compound	space group	case	functional	remark	result
rhombohedral LiLa2FeO6	R-3	Sr_La, substituted fraction x = 1/8	GGA-PBEsol	not the ground state	net spin moment of the cell 13 μB; largest spin moment on one atom 2.210 μB
Sc2CuSi3	Fmmm	Zn substituting for Cu, 1 in 6	r2SCAN+SOC	-	substitution energy 0.66 eV
tetragonal Cu2PSe4	I-42m	-	GGA-PBEsol	-	formation energy -0.11 eV/atom
tetragonal BaYSe2F	P4/mmm	O_i⁰, 30-atom simulation cell	HSE06 hybrid DFT	-	theoretical widest gap near the Fermi level 2.607 eV; theoretical gap between filled and empty levels 2.607 eV